First-principles data

Calculations on the gas-phase reaction Si(OMe)3(OSiH3) → Si(OMe)2(OSiH3) + OMe with a collision-limit estimate on CCSD(T)//PBE0-D3(BJ) (remark: not checked against measurements) yield a maximum possible log10 k∞ at 200 °C, k∞ in s⁻¹ of -38.4, a maximum possible log10 k∞ at 300 °C, k∞ in s⁻¹ of -28.2 and a maximum possible log10 k∞ at 400 °C, k∞ in s⁻¹ of -21.1.
With a collision-limit estimate on PBE0-D3(BJ), we obtain for the gas-phase reaction [Hf(SiH3)4]2 → 2 Hf(SiH3)4 (remark: not checked against measurements) a maximum possible log10 k∞ at 200 °C, k∞ in s⁻¹ of -29.2, a maximum possible log10 k∞ at 300 °C, k∞ in s⁻¹ of -19.7 and a maximum possible log10 k∞ at 400 °C, k∞ in s⁻¹ of -13.0.
With a collision-limit estimate on CCSD(T)//PBE0-D3(BJ), we obtain for the gas-phase reaction Ga(OH)3 → Ga(OH)2 + OH (remark: not checked against measurements) a maximum possible log10 k∞ at 200 °C, k∞ in s⁻¹ of -29.5, a maximum possible log10 k∞ at 300 °C, k∞ in s⁻¹ of -21.2 and a maximum possible log10 k∞ at 400 °C, k∞ in s⁻¹ of -15.4.
Calculations on the gas-phase reaction InMe2(NSi2H6) → InMe2 + NSi2H6 (NSi2H6: disilylamido) with a collision-limit estimate on CCSD(T)//PBE0-D3(BJ) (remark: not checked against measurements) yield a maximum possible log10 k∞ at 200 °C, k∞ in s⁻¹ of -20.9, a maximum possible log10 k∞ at 300 °C, k∞ in s⁻¹ of -13.8 and a maximum possible log10 k∞ at 400 °C, k∞ in s⁻¹ of -8.8.